Simulation summary

With PBEsol ΔSCF on r2SCAN+rVV10 geometries, we obtain for a surface Ir atom (bonded to 9 Ir, and to C of the adsorbate; 0.1 Å above the adsorbate-free surface's top heavy atom) beside the adsorbed product of the step Cu(acac)2 → Cu(acac)* + acac* on adsorbate-free Ir (111) facet (coverage = 0.98/nm2) (remark: its lab check passed, but had no case like this; the product may have lower forms) a BE(Ir 4f7/2) relative to the Fermi edge with single-line experimental calibration of 60.57 eV and a XPS chemical shift of Ir 4f7/2 from the substrate component of -0.24 eV.